gallium zinc oxide (amorphous, 1 Ga per 2 Zn), H atom (neighbours Zn at 1.74 Å (which has 3 O), Zn at 1.81 Å (2 O); nearest O at 2.68 and 2.83 Å) at an O vacancy holding one H (charge -1; as H on metal; the missing O was bonded to 1 Ga and 3 Zn; nearest metals Zn at 1.3 Å, Ga at 1.7 Å, Zn at 2.0 Å, Zn at 2.1 Å and Zn at 3.2 Å) by r2SCAN meta-GGA (remark: such values missed their lab check, which had only other elements; a learned potential made the glass; it may ionize in a larger cell; metals trap two of the electrons, and in HSE06 such forms are almost never as stable as charge +1) => quadrupole coupling C_Q of ²H -0.028 MHz, field-gradient asymmetry η 0.60